{"formula": "LiTa6C6F2", "sg": "Pmma", "xc": "r2SCAN meta-GGA", "energy released on reaction with solid Cu [eV per Cu atom]": 0.00, "first-step copper uptake by weight of starting material [%]": 0.0}